First-principles data

With DFT-r2SCAN, we obtain for CaMoN<sub>3</sub> [C2/m] a magnetic moment per atom of 0.00 μ_B/atom. Calculations on SrBiO2Br [Cmcm] with HSE06+D3 yield a calculated min. direct gap of 4.63 eV, a calculated density of 6.78 g/cm³ and an energy relative to the most stable decomposition products of -81 meV/atom. With DFT-r2SCAN, we obtain for TiGaAl<sub>2</sub> [I4/mmm] an incompressibility of 115 GPa. Calculations on TiAl3-type NbGa<sub>3</sub> with DFT-r2SCAN yield a middle principal plasma frequency normalised by the highest of 0.91, a planar-surface α<sub>s</sub> of 48 %, a localized surface plasmon resonance quality factor −ε<sub>1</sub>/ε<sub>2</sub> at 1064 nm of 0.00, a R(1064 nm) of 48 % and a polarised reflectance contrast ΔR at 1064 nm of 6 points. With DFT-r2SCAN, we obtain for the (110) face of anosovite-type Ta<sub>3</sub>N<sub>5</sub> a surface formation energy of 1.24 J m⁻². Calculations on BaSbF<sub>5</sub> [Pbcm] with an optimally tuned hybrid (PBE-based) yield a tuned short-range exact-exchange mixing parameter of 47.7 % and a Wannier spread Ω of the orbital used for tuning of 4.09 Å². With r²SCAN+rVV10, we obtain for Sc<sub>4</sub>In<sub>2</sub>O<sub>9</sub> [P-3c1] a r2SCAN-BTE κ<sub>l</sub> ∥ a at 300 K of 10.14 W/(m·K), a phonon thermal conductivity along b at 300 K from r²SCAN Boltzmann transport calculations of 10.14 W/(m·K), a lattice thermal conductivity along the c axis at 300 K (BTE, r2SCAN) of 10.70 W/(m·K), a phonon mean free path at which the normalized cumulative κ<sub>L</sub> reaches 0.5 (BTE with r2SCAN, T = 300 K) of 101.4 nm, an isotopically pure average lattice thermal conductivity at 300 K (r2SCAN, BTE) of 10.38 W/(m·K) and a four-phonon contribution to the total scattering rate of heat-carrying phonons at 300 K (BTE, r2SCAN) of 3.5 %. With the bands' velocities (r²SCAN, with PBEsol's spin-orbit correction), we obtain for W [Pm-3n] a plasma frequency (r2SCAN, with any SOC correction) of 3.22 eV. With DFT-r2SCAN, we obtain for Th<sub>3</sub>Cu<sub>2</sub>Ge<sub>4</sub> [C2/m] a cell volume per atom of 21.1 A^3/atom. Calculations on the (10-11) face of TmMn<sub>6</sub>Sn<sub>6</sub> [P6/mmm] with DFT-r2SCAN yield a surface formation energy of 0.94 J m⁻². With DFT-HSE06, we obtain for Hg<sub>3</sub>GeO<sub>4</sub> [P1] a calculated bandgap energy of 2.81 eV. Calculations on In3GaO6 [R-3] with an optimally tuned hybrid with spin-orbit coupling yield a calculated bandgap energy of 3.60 eV. Calculations on Ni<sub>7</sub>(PO<sub>4</sub>)<sub>6</sub> [P-1] with r²SCAN+U yield a calculated density of 4.14 g/cm³, an energy relative to the most stable decomposition products of 86 meV/atom and an electronic density of states at the Fermi level N(E<sub>F</sub>) of 0.26 per eV per atom. Calculations on BaPdS2 [Cmcm] (element: S, hole: whole) with r²SCAN, with a whole hole yield a S K-edge E<sub>0</sub> (first inflection, FCH) of 2469.2 eV, a position of the first S K-edge XANES peak (full core hole) of 2469.9 eV, a X-ray absorption cross section at the first maximum of the sulfur K edge in the full-core-hole approximation of 0.086 Mb and an energy of the strongest S K-edge peak (full core hole) of 2474.9 eV. With DFT-PBEsol, we obtain for La<sub>7</sub>Rh<sub>3</sub> [P6<sub>3</sub>mc] a formation energy of -0.50 eV atom⁻¹. Calculations on Gd<sub>2</sub>ICl<sub>5</sub> [Pm] with DFT-r2SCAN yield an incompressibility of 15 GPa. Calculations on MgRh<sub>2</sub>Ge<sub>2</sub>O<sub>8</sub> [Imm2] (temperature: 300, grain: 20) with Boltzmann equation in PET-OMat, on a structure that the potential relaxed and DFT didn't yield an average lattice thermal conductivity at 300 K for a grain size of 20 nm (BTE, machine-learning potential) of 4.35 W/(m·K). Calculations on the (0001) surface of Ba5Ta4O15 [P-3m1] with r²SCAN+rVV10 yield a surface formation energy of 0.88 J m⁻². Calculations on KCu<sub>2</sub>VS<sub>4</sub> [Ama2] with DD-RSH-CAM with spin-orbit coupling yield a calculated bandgap energy of 2.84 eV. Calculations on rocksalt BaO [Fm-3m] with r²SCANh yield a cell volume per atom of 21.2 A^3/atom. Calculations on the (311) face of Zr<sub>4</sub>Zn<sub>2</sub>O [Fd-3m] with DFT-r2SCAN yield a surface formation energy of 1.86 J m⁻². With QSGW, we obtain for Ga<sub>2</sub>SnTe [I-42d] a calculated bandgap energy of 0.82 eV. With Eliashberg theory (on r²SCAN's linear response, with PBEsol's spin-orbit correction), we obtain for MoPt2-type WPt<sub>2</sub> a r2SCAN electronic specific heat coefficient γ, including any spin-orbit correction of 6.26 mJ/(mol K²), an anisotropic Eliashberg T<sub>c</sub> (r2SCAN, with any spin-orbit correction) of 2.6 K, an electron-phonon coupling constant λ of 0.53, a r2SCAN-based isotropic Migdal–Eliashberg critical temperature corrected for spin-orbit interaction where applicable of 1.4 K, a defect-free London length λ<sub>L</sub> calculated with r2SCAN, including the spin-orbit correction if any of 43 nm and a clean-limit coherence length (r2SCAN, with any SOC correction) of 357 nm. With DFT-r2SCAN, we obtain for Sc<sub>7</sub>Cl<sub>12</sub> [R-3] a magnetic moment per atom of 0.00 μ_B/atom. Calculations on YNi3ZnAl [P-62m] with DFT-r2SCAN yield a middle principal plasma frequency normalised by the highest of 0.32, a planar-surface α<sub>s</sub> of 36 %, a daylight transmittance at a film thickness of 10 nm of 28 %, a localized surface plasmon resonance quality factor −ε<sub>1</sub>/ε<sub>2</sub> at 633 nm of 0.47, a R(633 nm) of 66 % and a polarised reflectance contrast ΔR at 633 nm of 11 points. With DFT-r2SCAN, we obtain for the (010) face of Sc<sub>4</sub>GaO [Cmcm] a work function of 2.65 eV. Calculations on SrAlSiN<sub>3</sub> [Cc] with DFT-r2SCAN yield a formation energy of -1.47 eV atom⁻¹. Calculations on the (021) face of Rh<sub>2</sub>ZrSi [Pnma] with DFT-r2SCAN yield a work function of 4.06 eV. Calculations on Al<sub>2</sub>BiAs [I-42d] (temperature: 300, mass of: As, mass: 121.8) with Boltzmann equation in r²SCAN+rVV10, with As's mass set to 121.8 yield an average lattice thermal conductivity at 300 K (BTE, r2SCAN) with the atomic mass of one element changed of 20.59 W/(m·K), a lattice thermal conductivity along the most conductive direction at 300 K (BTE, r2SCAN, atomic mass of one element changed) of 21.56 W/(m·K), a lattice thermal conductivity along the least conductive direction at 300 K (BTE, r2SCAN, one element's atomic mass modified) of 18.66 W/(m·K), a κ<sub>L</sub>,max/κ<sub>L</sub>,min at 300 K (r²SCAN, BTE, mass of one element modified) of 1.16, an orientationally averaged lattice thermal conductivity κ<sub>l</sub> at 300 K with monoisotopic elements and mass substitution on one species (Peierls–Boltzmann equation, r2SCAN) of 20.59 W/(m·K) and an average phonon linewidth-to-frequency ratio at 300 K from the r2SCAN Boltzmann transport equation with the mass of one element modified of 0.28 %. With DFT-r2SCAN, we obtain for MgCd<sub>7</sub>O<sub>8</sub> [P3m1] a r2SCAN-BTE κ<sub>l</sub> ∥ a at 300 K of 5.51 W/(m·K), a phonon thermal conductivity along b at 300 K from r²SCAN Boltzmann transport calculations of 5.51 W/(m·K), a lattice thermal conductivity along the c axis at 300 K (BTE, r2SCAN) of 7.66 W/(m·K), a phonon mean free path at which the normalized cumulative κ<sub>L</sub> reaches 0.5 (BTE with r2SCAN, T = 300 K) of 25.4 nm, an isotopically pure average lattice thermal conductivity at 300 K (r2SCAN, BTE) of 6.39 W/(m·K) and a four-phonon contribution to the total scattering rate of heat-carrying phonons at 300 K (BTE, r2SCAN) of 18.7 %. Calculations on Ca<sub>5</sub>Ga<sub>2</sub>Sb<sub>6</sub> [Pbam] with r²SCAN+rVV10, quasi-harmonic to first order yield a r²SCAN orientation-averaged coefficient of linear thermal expansion at 300 K of 14.3 ppm/°C, a r2SCAN average linear TEC in the range 300–1000 K of 14.7 ppm/°C, a Grüneisen γ (300 K, r²SCAN) of 1.33 and a thermal pressure coefficient αK_T at 300 K calculated with r²SCAN of 1.84 MPa/K. Calculations on Ca<sub>2</sub>Sb<sub>2</sub>O<sub>7</sub> [Fd-3m] with r²SCAN+rVV10 yield a formation energy of -2.40 eV atom⁻¹.